* TiAu2In (P4/mmm): PBEsol+SOC calculated band gap 0.00 eV
* Al$_2$Cu$_4$NbTi (P4/mmm, tetragonal): SCAN+rVV10 (remark: doubtful) net moment 0.14 μB per atom
* epsilon-FeSi, -4.5% biaxial strain in the (110) plane: PBEsol+DMFT largest lasting moment of a d shell in the paramagnet 0.256 μB, largest instantaneous moment of a d shell 1.577 μB, mass enhancement of the quasiparticles 1.373
* Li$_2$O (Fm-3m, cubic): PBE0 calculated smallest direct gap 7.883 eV
* CuAl2PSe2 (I-4m2): SevenNet-0 (machine-learned potential) energy of formation -0.64 eV per atom
* Fe6Co (R-3m), at 1.5 GPa: r2SCAN density of states within about 0.2 eV of the Fermi level 0.570 states/eV per atom, spin polarisation near the Fermi level -57.13 %, largest spin moment on one atom 2.867 μB, orbital moment of the most magnetic element 0.042 μB
* ordered Mg$_{0.8}$Hg$_{0.2}$Se (R-3m, rhombohedral), on the lattice of Mg4HgS5: r2SCAN calculated band gap 0.65 eV
* RhAuGeS$_4$ (Imma, orthorhombic): LC-ωPBE calculated band gap 5.61 eV
* InNb$_2$Hf (P4/mmm, tetragonal): r2SCAN density 10.18 g/cm³, mean distance to the nearest neighbour 2.902 Å, lattice constant a 4.105 Å, lattice constant c 4.637 Å, mean distance from the Nb site to its 12 nearest neighbours 3.032 Å
* SiGe (Cm), on the lattice of SiSn: r2SCAN mean distance to the nearest neighbour 2.543 Å, mean distance from the Ge site to its 4 nearest neighbours 2.625 Å
* Ga$_2$NSb (P3m1, trigonal): HSE06 density of states within about 0.4 eV of the Fermi level 0.224 states/eV per atom
* Ga$_2$In$_2$AsSb$_3$ (R-3m, rhombohedral), on the lattice of In2Ga2PSb3: r²SCAN+D3(BJ)-ATM (remark: doubtful) density of states within about 0.2 eV of the Fermi level 0.493 states/eV per atom
* SnPbCu$_2$SeTe$_3$ (Ama2, orthorhombic), on the lattice of Cu2CdSnSeTe3: vdW-DF-cx calculated band gap 0.53 eV
* Pb$_3$MgSe$_2$Te$_2$ (Cmm2, orthorhombic), on the lattice of MgHg3Se2Te2: PBEsol calculated band gap 0.00 eV
* Ta2WCo9 (R3m), +1% biaxial strain in the (10-10) plane: r2SCAN density of states within about 0.4 eV of the Fermi level 0.843 states/eV per atom, energy relative to the unstrained cell 3.690 meV/atom, mean in-plane stress, positive in tension 5.207 GPa
* C$_5$H$_5$Br$_5$ (P2$_1$/c, monoclinic), at 4 GPa: r²SCAN+D3(BJ) lowest optical phonon at the zone centre (negative if imaginary) 41.46 cm⁻¹